At the PBEsol at r²SCAN's lattice level, Ge on Al's site next to Si on Al's site in wurtzite AlN (P63mc) (charge -2, Cs symmetry) shows a shortest defect bond length d_Si-N from a single-k-point calculation in the 72-site supercell of 1.671 angstrom.